We ran DFT (PBEsol) on the band of the bend of OH bonded to Si (mixed with the Si-O stretch of OH bonded to Si; the higher in wavenumber of 2 such; one mode per cell) at the reacting site after the step O-HfCl3* + HCOOH → O-HfCl2(O2CH)* + HCl (earlier: HfCl4 binds at O-H and loses Cl as HCl) on hydroxylated α-cristobalite SiO2(101) (single silanols, 4.9 OH/nm²) (A_cell = 1.6 nm²) (remark: not checked against measurements; another conformer than in r2SCAN+rVV10; the product may have lower forms) and found that its IR intensity per cell with the field normal to the surface is 19 km/mol.
When the band of the rock of CH3 bonded to Si (mixed with the antisymmetric Si-C stretch of CH3 bonded to Si; the 3rd highest in wavenumber of 3 such; one mode per cell) at the reacting site after the step N-H* + SiMe3Cl → N-SiMe2Cl* + CH4 on β-phase Si3N4 (0001) surface with areal densities of 6.0 NH2/nm² and 6.0 NH/nm² (A_cell = 1.5 nm²) is calculated with rev-vdW-DF2 (remark: not checked against measurements; the product may have lower forms), the IR intensity per cell with the field normal to the surface is 0.6 km/mol.
When the band of the rock of CH3 bonded to Si (mixed with the wag of SiH2 bonded to C and Ge; the lower in wavenumber of 2 such; one mode per cell) at the reacting site after the step SiH3CH3(g) → SiH2CH3* + H* (at neighbouring atoms of two dimers in one row (bare Si and bare Ge)) on clean Si(001)-2×1 (2.4 nm² cell) is calculated with r2SCAN+rVV10 (remark: not checked against measurements; the product may have lower forms), the IR intensity per cell with the field normal to the surface is 97 km/mol.
When the band of the bend of OH bonded to Ga and W (the highest in wavenumber of 3 such; 2 modes per cell) at the reacting site after the step O-WF5* + H2O → O-WF4(OH)* + HF (earlier: WF6 binds at O-H and loses F as HF) on amorphous InGaZnO4 with 6.9 OH per nm² (1.2 nm² cell) is calculated with rev-vdW-DF2 (remark: not checked against measurements; one small patch, and a learned potential made the glass; the product may have lower forms), the IR intensity per cell with the field normal to the surface is 21 km/mol.